Computed values

Formula & Symmetry & Method & Net magnetic moment [μB/atom] \\
\hline
CsBaSb & P-43m & r2SCAN meta-GGA & 0.00 \\